Simulation summary

Calculations on ordered Mg0.375Zn0.625O (space group P3m1, trigonal) (P3m1 ordering, 12% unlike pairs) with MACE-MPA-0+D3(BJ) (machine-learned potential) yield an E_form of -2.05 eV atom⁻¹.
With revPBE+D3, we obtain for ordered In0.5Ga0.5N (space group R3m, rhombohedral) (+2.25% biaxial strain parallel to (0001), zero out-of-plane strain) a ΔE vs. the undeformed cell of 12.89 meV atom⁻¹ and an average in-plane stress (σxx + σyy)/2 (tensile > 0) of 6.276 GPa.
With rigid-ion Morse (force field), we obtain for CaO6SrTi2 (space group P4/mmm, tetragonal) a C44 of 122.0 GPa, a Poisson's ratio (Voigt–Reuss–Hill average) of 0.259, a polycrystalline longitudinal sound velocity of 8.220 km/s, a transverse elastic wave velocity in the polycrystal of 4.688 km/s and a Debye temperature from elastic constants of 682.7 K.
With GGA-PBE, we obtain for ordered Hf0.75Zr0.25O2 (space group Pmm2, orthorhombic) (+1.6% biaxial strain parallel to (100), zero out-of-plane strain) a theoretical band gap Eg of 4.35 eV.
Calculations on F10Fe3Rb (space group I-42m, tetragonal) with PBE+U yield a volume per atom of 11.2 Å^3/atom.
Calculations on CdO (space group F-43m, cubic) with PW91 yield an isotropic shear modulus μ (Hill approximation) of 19.95 GPa, an aggregate Young's modulus Y (VRH) of 56.08 GPa and a C44 of 33.41 GPa.
Calculations on ordered Sc0.5Al0.5N (space group C2/m, monoclinic) with PET-OMat-S (machine-learned potential) yield a volume per atom of 10.1 Å^3/atom.
With GGA-PBEsol, we obtain for AlO3Y (space group R-3c, rhombohedral) (remark: doubtful) a static dielectric constant ε0 of 56.5. Experimentally, AlO3Y (phase not stated) has a static permittivity of 16 (77 K, at 10 GHz).
With r²SCAN, we obtain for PbO (space group P42/mmc) (remark: doubtful) a DOS near EF (about ±0.2 eV) of 0.342 states/eV per atom and a Fermi velocity averaged over the Fermi surface of 2.585 10⁵ m/s.
With GGA-PBE, we obtain for scheelite GeO4Zr an isotropic shear modulus μ (Hill approximation) of 84.11 GPa, an aggregate Young's modulus Y (VRH) of 221.6 GPa, a C11 of 380.5 GPa, a C12 of 161.2 GPa and a C13 of 123.1 GPa.
With MACE-MPA-0 (machine-learned potential), we obtain for ordered Ta0.5Nb0.5N (space group P-6m2, hexagonal) (remark: without LO-TO splitting) a highest phonon wavenumber at q = 0 (without LO–TO splitting) of 566 cm⁻¹.
With GW (G₀W₀@PBE), we obtain for LiBS2 (space group P3m1) (-1% uniaxial strain along [0001]) (remark: doubtful: the k-points may have missed a band edge, or a crossing of bands) a theoretical band gap Eg of 1.95 eV.